Computed values

(112̄0) ordered In₀.₅Ga₀.₅Te surface [No. 166], thickness t = 6.3 Å | MS2 (remark: doubtful: it includes the strain energy of another functional's geometry) | specific surface energy: 0.40 J/m^2